{"compound": "tetragonal AgSrSeF", "space_group": "P4/nmm", "system": "(001) surface, terminated by half a layer of Ag, with Se beneath, from the bulk band edges", "method": "HSE06", "electron affinity [eV]": 3.64}
{"compound": "tetragonal CrSrF4", "space_group": "I4/mcm", "system": "(100) surface, terminated by 2 F, with SrCr beneath, from the bulk band edges", "method": "HSE06", "electron affinity [eV]": 1.96}